DFT results

Q: What does PBEsol ΔSCF on HSE06 geometries give for a Si atom (bonded to 3 C at 2.00 to 2.02 Å; 0.0 Å from the defect's centre; 0.4 Å into the 4H-SiC from the interface at the Si face (0001) of 4H-SiC) at a Si dangling bond (backed by three C) (charge -1; 0.4 Å into the 4H-SiC from the interface at the Si face (0001) of 4H-SiC) in a stack of SiO2/4H-SiC stack with (0001) and (000-1) interfaces (model 3) (remark: atoms' shifts narrowly missed their lab check; one small model of the interface; the frozen core made Si's shifts 12% too large in test molecules)?
A: The Si 2p XPS peak shift toward higher binding energy relative to the mean line inside defect-free 4H-SiC is -1.96 eV, the Si 2p initial-state shift with respect to the average binding energy in the interior of the 4H-SiC without the defect is -1.87 eV and the Si 2p binding energy shift due to final-state effects, relative to the average inside the 4H-SiC with the defect absent is -0.09 eV.

Task: estimate the optB88-vdW//rev-vdW-DF2 result for scission of surface-bound CHCHC into surface-bound CHC and CH on Mo(110) (remark: not checked against measurements).
Answer: surface reaction energy ΔE, each adsorbate in its own cell -0.91 eV

Task: estimate the PBEsol + Landauer transport result for the Σ33 (714)[11-2] symmetric tilt grain boundary in CsCl-type IrAl (remark: the same calculation in r2SCAN missed its lab check on pure metals' clean boundaries; may not be converged).
Answer: specific resistance (resistance × area) 6.78 fΩ m², mean electron reflectance 69.0 % and Landauer conductance divided by cross-sectional area 0.1017 ×10¹⁵ S/m²

Task: estimate the DD-PBE0 on HSE06 geometries result for interstitial H next to interstitial N (H_i–N_i) in monoclinic hafnium oxide (P2_1/c) (charge -1, spin 1/2, about C1 symmetry, nucleus: O with 1 N at 2.06 Å, 3 Hf at 2.09 to 2.15 Å and 1 H at 2.26 Å, 2.06 Å from the atom with the most spin) (remark: this charge is never the stable one).
Answer: isotropic ¹⁷O HFCC -55.1 MHz, uniaxial hyperfine constant b of the oxygen-17 nucleus (A∥ = a + 2b) -58.1 MHz, ¹⁷O quadrupolar coupling constant CQ -3.04 MHz and ∫(ρ↑ − ρ↓) dV over the atom's Voronoi cell 0.335 electrons

Task: estimate the scalar-relativistic CCSD(T) result for an isolated neutral Mg–Os atom pair (lowest electronic state found, relative to the separate atoms) (remark: not checked against measurements; lacks spin-orbit coupling, which matters here).
Answer: two-body interaction energy at 1.6 Å separation 9.092 eV, two-body interaction energy at 1.8 Å separation 3.956 eV, two-body interaction energy at 2 Å separation 1.256 eV, two-body interaction energy at 2.2 Å separation -0.063 eV and two-body interaction energy at 2.4 Å separation -0.556 eV

Task: estimate the HSE06 on r2SCAN geometries result for an H atom (neighbours In at 1.86 Å (which has 4 O), In at 1.90 Å (5 O); nearest O at 2.69 and 2.78 Å) at an O vacancy holding one H (charge +1; as H on metal; the missing O was bonded to 2 In and 1 Ga; nearest metals In at 2.0 Å, In at 2.2 Å, Ga at 2.9 Å, In at 3.3 Å and In at 3.9 Å) in amorphous In-Ga-Zn-O (In:Ga:Zn = 4:1:1) (remark: such values missed their lab check, which had only other elements; a learned potential made the glass; includes a lasting rearrangement of the glass).
Answer: ²H quadrupole coupling C_Q (eQV_zz/h) 0.080 MHz and quadrupolar asymmetry parameter ηQ 0.02

Q: What does LAK on r2SCAN geometries give for a Ga atom (bonded to 4 O; 3.00 Å from the defect) at interstitial H (charge -1; as H on metal; nearest metals In at 1.7 Å, Zn at 2.3 Å, Ga at 3.0 Å, In at 3.4 Å and In at 3.4 Å) in amorphous In-Ga-Zn-O (In:Ga:Zn = 2:1:1) (remark: such values missed their lab check; a learned potential made the glass; usually not the lowest form at this charge)?
A: The gallium-71 quadrupolar coupling C_Q is 13.3 MHz.

Q: What does RPBE//rev-vdW-DF2 give for the reaction Ir(CH2CHCHCH2)Cp(g) + 5/4 NH3(g) → Ir(s) + 3/4 CpH(g) + CH2CHCHCH2(g) + 5/4 HCN(g) + 3/2 H2(g) (remark: this method missed its lab check, putting depositions too far uphill)?
A: The electronic energy of reaction is 1.73 eV, the ΔrG at 200 °C, pi = 1 bar for every gas is -0.38 eV, the ΔrG at 300 °C, pi = 1 bar for every gas is -0.73 eV and the ΔrG at 400 °C, pi = 1 bar for every gas is -1.08 eV.